gaseous Se(SiH3)Cl (name: chloro(silyl)selenium) was studied in binary-encounter-Bethe (BEB) theory on G0W0 levels//ωB97X-D3(BJ) (remark: not checked against measurements), where its Maxwellian electron-impact ionization rate coefficient at T_e = 2 eV equals 4.2e-16 m³/s, its Maxwellian electron-impact ionization rate coefficient at T_e = 3 eV equals 3.3e-15 m³/s, its Maxwellian electron-impact ionization rate coefficient at T_e = 5 eV equals 2e-14 m³/s and its Maxwellian electron-impact ionization rate coefficient at T_e = 10 eV equals 9.9e-14 m³/s.